formula; space group; system; functional; remark; result
Al2Ni; Immm, #71; (001)-oriented surface, 12.0-Å-thick slab; GGA-PBE; -; density of states within about 0.2 eV of the Fermi level 0.509 states/eV per atom
rock-salt TiN; Fm-3m; (001) surface, 10.6 Å film; SCAN; -; density of states within about 0.2 eV of the Fermi level 0.416 states/eV per atom
PtNiSi2; Pmn21; (100) surface, 3.5 Å film; r²SCAN; -; density of states within about 0.2 eV of the Fermi level 0.585 states/eV per atom
B2 ruthenium aluminide; Pm-3m, #221; -; GGA-PBEsol; -; "density of states within about 0.2 eV of the Fermi level 0.780 states/eV per atom; mean Fermi velocity 5.663 10⁵ m/s"
Pb2CGe; R3m; -; GGA-PBEsol; -; "density of states within about 0.2 eV of the Fermi level 0.393 states/eV per atom; mean Fermi velocity 8.812 10⁵ m/s"
L12 Pt3Fe; Pm-3m; (111) surface, 6.7 Å film; vdW-DF-cx; not the ground state; "density of states within about 0.2 eV of the Fermi level 1.028 states/eV per atom; spin polarisation near the Fermi level -31.24 %; largest spin moment on one atom 3.239 μB"
Mo2Ti; Fmmm, #69; (010)-oriented surface, 4.6-Å-thick slab; r²SCAN; -; density of states within about 0.2 eV of the Fermi level 1.483 states/eV per atom
hcp cadmium; -; (0001)-oriented surface, 15.9-Å-thick slab; GGA-PBEsol; -; density of states within about 0.2 eV of the Fermi level 0.223 states/eV per atom
ruthenium(IV) oxide (RuO2); P4_2/mnm, #136; (001)-oriented surface, 6.2-Å-thick slab; GGA-PBEsol; -; density of states within about 0.2 eV of the Fermi level 0.590 states/eV per atom
ScSrSi4; I-4m2, #119; (100)-oriented surface, 8.4-Å-thick slab; DFT-LDA; doubtful; density of states within about 0.2 eV of the Fermi level 0.439 states/eV per atom
AlAg; R-3m, #166; (11-20)-oriented surface, 4.4-Å-thick slab; GGA-PBE; -; density of states within about 0.2 eV of the Fermi level 0.648 states/eV per atom
AgCuIn6; C2/m; (110) surface, 11.7 Å film; GGA-PBE; -; density of states within about 0.2 eV of the Fermi level 0.425 states/eV per atom
Sn4Pd; Ccce, #68; -; DFT-LDA; -; density of states within about 0.2 eV of the Fermi level 0.322 states/eV per atom
body-centered cubic molybdenum; -; (110)-oriented surface, 13.4-Å-thick slab; DFT-LDA; -; density of states within about 0.2 eV of the Fermi level 0.788 states/eV per atom
NiCoFe; P3m1, #156; (11-20)-oriented surface, 6.2-Å-thick slab; rev-vdW-DF2; -; "density of states within about 0.2 eV of the Fermi level 1.227 states/eV per atom; spin polarisation near the Fermi level -72.02 %; largest spin moment on one atom 2.869 μB"
PtPdSTe; R3m, #160; two-dimensional crystal, 3-layer stack; DFT-LDA; -; density of states within about 0.2 eV of the Fermi level 0.559 states/eV per atom
ordered Ga0.5Al0.5; Aem2, #39; (100)-oriented surface, 13.7-Å-thick slab; LDA (VWN); doubtful; density of states within about 0.2 eV of the Fermi level 0.247 states/eV per atom
rock-salt indium phosphide; -; -; GGA-PBEsol; -; "density of states within about 0.2 eV of the Fermi level 0.555 states/eV per atom; mean Fermi velocity 7.270 10⁵ m/s"
CoMnHf2; P4/mmm, #123; (110)-oriented surface, 4.4-Å-thick slab; LDA (VWN); doubtful; density of states within about 0.2 eV of the Fermi level 1.745 states/eV per atom
PtSTe; P63mc; sheet, 1 layer; DFT-LDA; -; density of states within about 0.2 eV of the Fermi level 1.182 states/eV per atom
FeNiB2; Pmc21; (010) surface, 3.9 Å film; DFT-LDA; doubtful; density of states within about 0.2 eV of the Fermi level 1.061 states/eV per atom
IrMn; P4/mmm; -; GGA-PBE; -; "density of states within about 0.2 eV of the Fermi level 0.921 states/eV per atom; mean Fermi velocity 5.095 10⁵ m/s; spin polarisation near the Fermi level 15.06 %; largest spin moment on one atom 1.140 μB"
omega-zirconium; -; (0001)-oriented surface, 8.4-Å-thick slab; GGA-PBE; -; density of states within about 0.2 eV of the Fermi level 1.391 states/eV per atom
ZrTiPTe2; R3m, #160; -; PBE+D2; -; density of states within about 0.2 eV of the Fermi level 0.444 states/eV per atom